PBE run on Cs6OBr4 [R-3c], ε_biax = -0.8% in the (0001) plane finished: lattice parameter a = 13.89 Å, unit-cell edge length c = 17.69 Å, density ρ = 3.817 g/cc, average nearest-neighbor distance = 3.186 Å, smallest first-neighbour distance of cesium = 2.900 Å, longest Cs bond length in the first coordination shell = 2.900 Å
PBE run on HfTaMoC3 [C2/c] finished: lattice parameter a = 5.510 Å, cell parameter along the b axis = 9.522 Å, unit-cell edge length c = 5.499 Å, density ρ = 12.00 g/cc, average nearest-neighbor distance = 2.219 Å, β angle of the conventional unit cell = 109.5 °
PBEsol run on Fe3NiP4 [Pm], [100] axis strained uniaxially by +3% finished: lattice parameter a = 5.137 Å, cell parameter along the b axis = 3.179 Å, unit-cell edge length c = 5.544 Å, density ρ = 6.422 g/cc, average nearest-neighbor distance = 2.210 Å, smallest first-neighbour distance of nickel = 2.228 Å
PBEsol run on BaPbTi2O6 [Pmm2], ε_biax = -0.8% in the (010) plane finished: lattice parameter a = 3.903 Å, cell parameter along the b axis = 7.899 Å, unit-cell edge length c = 4.057 Å, density ρ = 7.120 g/cc, average nearest-neighbor distance = 2.045 Å, smallest first-neighbour distance of lead = 2.522 Å
r2SCAN run on YSc4N5 [Immm] finished: lattice parameter a = 3.241 Å, cell parameter along the b axis = 4.607 Å, unit-cell edge length c = 16.25 Å, density ρ = 4.637 g/cc, average nearest-neighbor distance = 2.256 Å, smallest first-neighbour distance of scandium = 2.237 Å
PBEsol run on Sr2RuO2S2 [I4/mmm], -0.75% biaxial strain in the (110) plane finished: lattice parameter a = 4.020 Å, unit-cell edge length c = 14.55 Å, density ρ = 5.259 g/cc, average nearest-neighbor distance = 2.333 Å, smallest first-neighbour distance of ruthenium = 2.010 Å, longest Ru bond length in the first coordination shell = 2.010 Å
PBE run on Ba3SnTi2O9 [P4/mmm], under 4 GPa finished: lattice parameter a = 4.050 Å, unit-cell edge length c = 12.11 Å, density ρ = 6.440 g/cc, average nearest-neighbor distance = 2.167 Å, smallest first-neighbour distance of titanium = 1.964 Å, longest Ti bond length in the first coordination shell = 2.025 Å
r2SCAN run on AlSiGeTaO8 [I-4m2], +1% biaxial strain in the (001) plane finished: lattice parameter a = 6.319 Å, unit-cell edge length c = 6.125 Å, density ρ = 5.929 g/cc, average nearest-neighbor distance = 1.733 Å, smallest first-neighbour distance of germanium = 1.759 Å, longest Ge bond length in the first coordination shell = 1.759 Å
PBE run on ordered Sc0.5In0.5N [P-4m2] finished: lattice parameter a = 3.534 Å, unit-cell edge length c = 4.908 Å, density ρ = 5.087 g/cc, average nearest-neighbor distance = 2.131 Å
PBEsol run on LaSc2S4I [P4/mmm] finished: lattice parameter a = 4.778 Å, unit-cell edge length c = 10.44 Å, density ρ = 3.373 g/cc, average nearest-neighbor distance = 2.584 Å, smallest first-neighbour distance of scandium = 2.488 Å, longest Sc bond length in the first coordination shell = 2.795 Å
PBEsol run on Na4TiP2O9 [Cmme], [001] axis strained uniaxially by -1% finished: lattice parameter a = 7.031 Å, cell parameter along the b axis = 15.60 Å, unit-cell edge length c = 7.531 Å, density ρ = 2.781 g/cc, average nearest-neighbor distance = 1.775 Å, smallest first-neighbour distance of phosphorus = 1.522 Å
PBEsol run on NaSr2OsS6 [Fm-3m] finished: lattice parameter a = 9.586 Å, density ρ = 4.380 g/cc, average nearest-neighbor distance = 2.539 Å, smallest first-neighbour distance of sodium = 2.489 Å, longest Na bond length in the first coordination shell = 2.489 Å